formula & space group & method & calculated bandgap [eV] \\
\hline
HfMnNiZn2Ge4 & P-4m2, tetragonal & DFT-r2SCAN & 0.00 \\
Cr9Te & P-3m1, trigonal & r²SCAN+rVV10 & 0.00 \\
BaInBi & P3m1, trigonal & DFT-HSE06 & 0.63 \\
ReRuIr2 & Cmcm, orthorhombic & DFT-r2SCAN & 0.00 \\